{"formula": "amorphous SiO₂ slab carrying 4.1 F atoms per nm² of surface", "case": "etch step (*O)2SiF2 + CF3(g) → (*O)SiF2• + *OCF3 (CF3• breaking the Si-O back bond, from the O side), at a site with one Si that starts bonded to F at 1.56, F at 1.58, O at 1.60 and O at 1.61 Å, whose 1.61 Å bond breaks, 1.45 nm² cell", "xc": "r²SCAN+rVV10", "remark": "one patch of a glass that a learned potential made; one site of one small amorphous model; the surface is metastable, as it has a lower form; charges from the smooth valence density", "sum of the Bader charges of the atoms from the gas phase at the TS [e]": 0.34, "net Bader charge on the atoms originating from the gas, with the products adsorbed [e]": 0.57}